Calculations on Mn2BaSb2 (space group I4/mmm) with GGA-PBE yield an average volume per atom of 27.1 Å³ per atom.
With HSE, we obtain for AlGaCs2H4 (space group Pmma) a computed minimum direct band gap of 1.30 eV.